DFT results

- SnGe3C4, sheet: GGA-PBEsol (remark: doubtful: the cell and its end members may not have kept one structure) ΔE_mix vs. isostructural 2D GeC and 2D SnC 35.60 meV per atom